Calculated properties

formula & space group & case & functional & result \\
\hline
β-N4Si3 & #176 & carbon–carbon defect pair (C_N–C_Si), N site (3 × Si, 1.73–1.74 Å), q = -3 & r²SCAN & q_Bader(N) for one atom 2.9 Å from the defect center -2.31 e; q_Bader(N) for one atom 3.1 Å from the defect center -2.31 e; q_Bader(Si) for one atom 3.2 Å from the defect center 3.08 e; q_Bader(Si) for one atom 3.3 Å from the defect center 3.07 e; q_Bader(N) for one atom 3.3 Å from the defect center -2.31 e; q_Bader(N) for one atom 3.5 Å from the defect center -2.32 e \\
unpassivated silicon (100) in the p(2×2) tilted-dimer structure & - & N atom (bonded to H, N and C) of intact adsorbed benzotriazole, adsorbate coverage of 0.85 per nm² & r2SCAN on r2SCAN+rVV10 geometries & Q_Bader of N (ground state) -0.84 e \\